First-principles data

1. alpha-quartz SiO2 (P3221), Ag on Si's site, net spin 2 μB at charge +1 and 1 μB at charge 0: DD-r²SCAN (remark: the same atoms are lower as another defect) (+/0) defect level above the top of the valence band 2.76 eV, (+/0) defect level below the bottom of the conduction band 7.83 eV
2. amorphous mixed oxide of indium, gallium and zinc in the atomic proportions 1:4:1, Ga atom (bonded to 4 O; 2.90 Å from the defect) at an O vacancy holding one H (charge -1; as H on metal; the missing O was bonded to 2 Ga and 1 Zn; nearest metals Zn at 1.6 Å, Ga at 1.7 Å, Ga at 1.9 Å, Ga at 3.2 Å and Ga at 3.2 Å): DFT-r2SCAN (remark: not checked against measurements; a learned potential made the glass; metals trap two of the electrons, and in HSE06 such forms are almost never as stable as charge +1; without the cell's charged background, about 0.2 eV higher per unit of positive charge; with the core hole its sign may differ) initial-state contribution to the Ga 1s binding energy shift from the average over Ga atoms in the defect-free film -0.25 eV, Ga 1s binding energy shift in the initial-state approximation, relative to the same atom without the defect -0.05 eV
3. step O3* → O2* + O* on hfac-precovered Ir(111) (1.9 hfac/nm²), 1.61 nm² cell, hfac: hexafluoroacetylacetonate: RPBE//rev-vdW-DF2 (remark: no saddle, as the path falls straight to the products; the top lies below the separated reactants or products) maximum energy along the proposed path relative to the separately adsorbed products 2.00 eV, energy of the highest point on the proposed path relative to the gas-phase reactant -1.33 eV
4. the reaction H2O* + O* → 2 OH* on Si/Ti-terminated Ti5Si3(0001): optB88-vdW//rev-vdW-DF2 (remark: the same calculation in rev-vdW-DF2 missed its lab check; the program warned about an electronic state; an adsorbed atom has sunk below the surface; the barrier may be too low, as DFT didn't follow the whole path) energy barrier measured from the isolated adsorbed reactants 0.96 eV
5. transition state of the gas-phase ligand exchange Ni(tmeda)Cl2 + SiH(CH3)3 → NiH(tmeda)Cl + SiCl(CH3)3, triplet path; tmeda: tetramethylethylenediamine: ωB97X-D3(BJ) magnitude of the imaginary wavenumber 105 1/cm, Ni···Si separation in the additional bonding contact between the reactants 2.81 angstrom, Mayer bond order (MBO) of the additional Ni–Si bond linking the reactants 0.21, net Hirshfeld charge on the first reactant moiety 0.09 e, integrated spin density on the atoms of reactant 1 1.89
6. slab model of the monoclinic Hf0.5Zr0.5O2 (001) surface (P21/c, free-standing, 6 cation layers), Hf and Zr in alternate planes, 2×1 cell, bare, doped with 2 Ga for Hf and 1 O vacancy per 53 Å² cell, dopants in the outermost cation layer at the face with the lower vacuum level before doping: r²SCAN+rVV10 (remark: this method missed its lab check; the doped film is only metastable with the dopants in the middle) E_seg of Ga from mid-film, negative = favorable -1.006 eV per Ga
7. SiO2 (nitrided) on SiC (4H polytype, polar planes), added Al atom (bonded to 3 C at 1.91 to 1.92 Å; 3.5 Å into the 4H-SiC from the interface at the Si face (0001) of 4H-SiC) at Al on Si's site with added H (charge 0; 1.5 Å into the 4H-SiC from the interface at the Si face (0001) of 4H-SiC) in a stack: PBEsol ΔSCF on HSE06 geometries (remark: atoms' shifts narrowly missed their lab check; one small model of the interface) Al 2p BE (vs. 4H-SiC VBM, calibrated to one measured line) 72.66 eV
8. one Rh interstitial in carbon-doped oxide (SiCOH) with one in four bridges being CH2, charge +3, Fermi level at mid-gap, mean over cells' lowest sites: DFT-r2SCAN (remark: not checked against measurements; the glass is a bond-switching model) E_sol (ref. bulk Rh) 11.00 eV, formation energy with μ_Rh set to the energy of an isolated Rh atom 5.59 eV
9. SiH3(NMe2) adsorbed on bare Ru(10-10), coverage 1.09 per nm², reacted: split into SiC2H6N (on Ru) and 3 × H (on Ru), 3 Si-H bonds opened: rev-vdW-DF2 (remark: the same calculation in r2SCAN+rVV10 missed its lab check) reactive adsorption energy E_ads vs. gas-phase adsorbate (more negative = stronger binding) -4.31 eV
10. amorphous In-Ga-Zn oxide (In:Ga:Zn = 2:1:3), O atom (bonded to 1 Ga and 3 Zn; 3.05 Å from the defect) at an O vacancy holding one H (charge -1; as H on metal; the missing O was bonded to 1 In and 2 Zn; nearest metals Zn at 1.2 Å, In at 1.8 Å, Zn at 2.0 Å, Zn at 3.2 Å and Zn at 3.3 Å): DFT-r2SCAN (remark: not checked against measurements; a learned potential made the glass; it may ionize in a larger cell; metals trap two of the electrons, and in HSE06 such forms are almost never as stable as charge +1; without the cell's charged background, about 0.2 eV higher per unit of positive charge; with the core hole its sign may differ) initial-state contribution to the O 1s binding energy shift from the average over O atoms in the defect-free film 0.63 eV, O 1s binding energy shift in the initial-state approximation, relative to the same atom without the defect 0.18 eV
11. zinc-blende CdS (F-43m), interstitial Fe: DD-RSH-CAM (remark: a lower state may be missing; a charge may not be stable; this method missed its lab check on levels) ZPL position for electron capture by a center of charge +3 2.45 eV, relaxation energy for electron capture in charge state +3 0.54 eV, avg. phonon energy (e⁻ capture at q = +3) 33 meV, lower bound to the Huang-Rhys S factor for electron capture at a centre in charge state +3 16.5, classical CC-diagram barrier to nonradiative electron trapping by a defect of charge +3 1.70 eV, emission peak energy for radiative electron capture in charge state +3 1.91 eV
12. V-doped 3C-SiC (F-43m) with 3.12% of the Si sites substituted (1.5×10²¹ cm⁻³), periodic array of neutral dopants, at the undoped r2SCAN lattice, site symmetry -42m, no spin-orbit coupling: HSE06 on r²SCAN geometries (remark: not checked against measurements; another form is close in energy, and other methods may prefer it) Ω_cell × rms electron–dopant matrix element M_kk′ for k and k′ 1.44 Å⁻¹ apart at 0.00 eV from the band edge 4 eV Å³